DFT results

We ran DFT-r2SCAN on rhombohedral Ta2PtC (space group R-3m) and found that its main component Vzz of the EFG tensor at Ta is 1.68 ×10²¹ V/m², its magnitude of the Ta quadrupole coupling constant is 129 MHz, its highest ν_NQR(Ta) is 27.6 MHz, its main component Vzz of the EFG tensor at Pt is -19.9 ×10²¹ V/m² and its asymmetry parameter of the electric field gradient at Pt is 0.00. We ran DFT-r2SCAN on Ti6AuAs2 (space group P-62m) and found that its main component Vzz of the EFG tensor at Au is 22.3 ×10²¹ V/m², its asymmetry parameter of the electric field gradient at Au is 0.00, its magnitude of the Au quadrupole coupling constant is 295 MHz and its highest ν_NQR(Au) is 147 MHz.